| crystal | space group | system | method | remark | substitutional energy [eV] |
|---|---|---|---|---|---|
| 2H-SnS2 | - | Bi replacing Sn, substitution level 1/9 | r²SCAN+D3(BJ) | - | 1.5 |
| φ-In2Ag | - | W replacing In, substitution level 1/16 | HSE06 | - | 3.9 |
| ordered Sn0.5Ge6.5C | #8 | As replacing Ge (site 1 of 13), substitution level 1/39 | PET-OMat-S (machine-learned potential) | - | 0.3 |
| Sn2Si5Ge7 | P1 | P substituting for Ge (site 2 of 7), 1 in 14 | r²SCAN | doubtful | 0.3 |
| orthorhombic CaTiO3 | Pnma | Ce substituting for Ca, 1 in 8 | PBEsol | - | -0.5 |
| ZnSnBaSb2 | #9 | Se replacing Sb (8-fold site), substitution level 1/12 | HSE06 | - | -0.6 |
| TaS2 | R-3m | V substituting for Ta, 1 in 8 | PET-OMat-S (machine-learned potential) | doubtful: it includes the strain energy of another functional's geometry | 0.4 |
| Ni8YMg3 | #160 | Ca replacing Mg (next to 4 Mg and 12 Ni), substitution level 1/12 | HSE06 | doubtful: it includes the strain energy of another functional's geometry | 0.1 |
| InAg3 | #12 | Ga replacing In, substitution level 1/8 | LDA | doubtful: it includes the strain energy of another functional's geometry | 0.2 |
| TiSi2 | #153 | Cd replacing Ti, substitution level 1/9 | r²SCAN+SOC | doubtful: it includes the strain energy of another functional's geometry | 3.8 |
| Ga4PtRh | #123 | Zn replacing Ga, substitution level 1/16 | optB88-vdW | doubtful: it includes the strain energy of another functional's geometry | 0.2 |
| PtK2Te2 | #12 | Cl replacing Te, substitution level 1/14 | r²SCAN+D3(BJ)-ATM | doubtful: it includes the strain energy of another functional's geometry | -0.1 |